Formula; Symmetry; Case; Method; Remark; Result
2H-niobium diselenide; No. 194; -; GFN1-xTB (tight binding); -; density of states within about 0.2 eV of the Fermi level 1.510 states/eV per atom
Cu3AsSe4; P-43m; at 0.5 GPa; mBEEF; -; density of states within about 0.2 eV of the Fermi level 0.332 states/eV per atom
orthorhombic SnCSi; No. 44; -; AM05; -; density of states within about 0.2 eV of the Fermi level 0.208 states/eV per atom
tetragonal Sr2NiZnN; No. 123; -; DFT-LDA; -; density of states within about 0.2 eV of the Fermi level 0.656 states/eV per atom
tetragonal YTaAs; No. 139; +1.5% (001) biaxial strain; DFT-LDA; -; density of states within about 0.2 eV of the Fermi level 0.658 states/eV per atom
hexagonal Ti4InC2P; No. 187; -; BLYP; -; density of states within about 0.2 eV of the Fermi level 0.549 states/eV per atom
tetragonal Y2Zr2Ag; No. 139; -; r2SCAN meta-GGA; -; density of states within about 0.2 eV of the Fermi level 1.204 states/eV per atom
orthorhombic CoMo3; No. 71; -; LDA+SOC; -; "density of states within about 0.2 eV of the Fermi level 1.241 states/eV per atom; largest spin moment on one atom 0.894 μB; largest orbital moment on one atom, in size 0.053 μB"
MgNbZnNi; F-43m; -; r2SCAN meta-GGA; -; "density of states within about 0.2 eV of the Fermi level 0.582 states/eV per atom; mean Fermi velocity 3.390 10⁵ m/s; Drude plasma energy (mean over directions) 3.969 eV; resistivity times mean free path, ρλ (mean over directions) 12.12 10⁻¹⁶ Ω m²"
tetragonal NiZnTe; No. 129; -; r2SCAN+rVV10; -; density of states within about 0.2 eV of the Fermi level 0.193 states/eV per atom
TaNbCN; P-3m1; -; r2SCAN meta-GGA; -; density of states within about 0.2 eV of the Fermi level 0.488 states/eV per atom
TaMoRu3Ir3; P-6m2; -; BLYP; -; density of states within about 0.2 eV of the Fermi level 0.758 states/eV per atom
tetragonal Ca2AgIn; No. 123; -; TPSS; -; density of states within about 0.2 eV of the Fermi level 0.625 states/eV per atom
trigonal Pb4SiGe3; No. 156; -; HSE06 hybrid DFT; -; "density of states within about 0.2 eV of the Fermi level 0.063 states/eV per atom; shear modulus (Hill average) 26.79 GPa; Young's modulus (Hill average) 66.88 GPa; elastic constant C11 83.90 GPa; elastic constant C12 30.78 GPa; elastic constant C13 17.81 GPa"
trigonal VWSe2Te2; No. 156; -; rVV10; -; "density of states within about 0.2 eV of the Fermi level 0.212 states/eV per atom; spin polarisation near the Fermi level -63.99 %; shear modulus (Hill average) 24.20 GPa; Young's modulus (Hill average) 60.98 GPa; elastic constant C11 126.7 GPa; elastic constant C12 33.56 GPa"
monoclinic Zr2RuGe; No. 11; at the lattice parameters of Zr2CoGe; HSE06 hybrid DFT; -; density of states within about 0.2 eV of the Fermi level 0.464 states/eV per atom
monoclinic chromium diarsenide; No. 12; +4.5% axial strain in the [001] direction; AM05; -; "density of states within about 0.2 eV of the Fermi level 0.364 states/eV per atom; energy relative to the unstrained cell 20.86 meV/atom; uniaxial stress, positive in tension 10.01 GPa"
SrGaSn3; I4mm; -; rVV10; -; density of states within about 0.2 eV of the Fermi level 0.419 states/eV per atom
hexagonal LiSnP; No. 186; -; revTPSS; -; density of states within about 0.2 eV of the Fermi level 0.303 states/eV per atom
trigonal WPtS3Se; No. 156; -; rVV10; -; "density of states within about 0.2 eV of the Fermi level 0.182 states/eV per atom; shear modulus (Hill average) 30.21 GPa; Young's modulus (Hill average) 75.34 GPa; elastic constant C11 155.3 GPa; elastic constant C12 38.87 GPa; elastic constant C13 25.88 GPa"
trigonal HfSeTe; No. 156; -; DFT-LDA; -; density of states within about 0.2 eV of the Fermi level 0.238 states/eV per atom
orthorhombic Hf2TiAlC4; No. 47; -; HSE06 hybrid DFT; -; density of states within about 0.2 eV of the Fermi level 0.301 states/eV per atom
Mn2PtGe; P4/mmm; -2.4% uniaxial strain along [100]; HSE06 hybrid DFT; -; "density of states within about 0.2 eV of the Fermi level 0.316 states/eV per atom; spin polarisation near the Fermi level -6.84 %; largest spin moment on one atom 4.336 μB; energy relative to the unstrained cell 3.050 meV/atom; uniaxial stress, positive in tension -2.483 GPa"
trigonal W2Ge; No. 164; -; r2SCAN+rVV10; -; "density of states within about 0.2 eV of the Fermi level 0.499 states/eV per atom; mean Fermi velocity 6.293 10⁵ m/s"
rhombohedral Y2CrN; No. 166; -; MS-B86bl; -; "density of states within about 0.2 eV of the Fermi level 0.575 states/eV per atom; mean Fermi velocity 2.886 10⁵ m/s; spin polarisation near the Fermi level 8.35 %; largest spin moment on one atom 3.913 μB"
La6Al2NO; Fm-3m; -; HSE06 hybrid DFT; doubtful; density of states within about 0.2 eV of the Fermi level 0.358 states/eV per atom
tetragonal CaFeMnP2; No. 119; -; r2SCAN meta-GGA; -; "density of states within about 0.2 eV of the Fermi level 0.805 states/eV per atom; shear modulus (Hill average) 76.47 GPa; Young's modulus (Hill average) 180.2 GPa; elastic constant C11 270.5 GPa; elastic constant C12 72.79 GPa; elastic constant C13 48.30 GPa"
α-Ta2C; P-3m1; +2.4% shear strain between [11-20] and [1-100]; r2SCAN meta-GGA; -; "density of states within about 0.2 eV of the Fermi level 0.232 states/eV per atom; energy relative to the unstrained cell 4.119 meV/atom; shear stress 3.925 GPa"
kotulskite (palladium monotelluride); No. 194; +1.2% axial strain in the [1-100] direction; v2-sregTM; -; "density of states within about 0.2 eV of the Fermi level 0.530 states/eV per atom; mean Fermi velocity 5.575 10⁵ m/s"
rhombohedral Sr2Au3Ge; No. 166; +1.5% (0001) biaxial strain; r2SCAN-L; -; "density of states within about 0.2 eV of the Fermi level 0.408 states/eV per atom; mean in-plane stress, positive in tension 1.470 GPa"
Sb2AlNAs2; P3m1; -; r2SCAN meta-GGA; -; density of states within about 0.2 eV of the Fermi level 0.363 states/eV per atom
Zr4CN3; Pmmm; -; LAK; -; density of states within about 0.2 eV of the Fermi level 0.308 states/eV per atom